DFT results

| Crystal | Space group | System | Functional | E_vac − E_CBM [eV] |
|---|---|---|---|---|
| lithium aluminum telluride(110) surface | #122 | film 6.7 angstroms in thickness | LDA | 3.95 |